Computed values

HSE06 on r2SCAN geometries run on low-density amorphous InGaZnO4 (4.75 g/cm³), Zn atom (bonded to 3 O at 1.86 to 1.97 Å), defect-free, quenched sample 1 (remark: such values missed their lab check; a learned potential made the glass) finished: ⁶⁷Zn C_Q = 50.6 MHz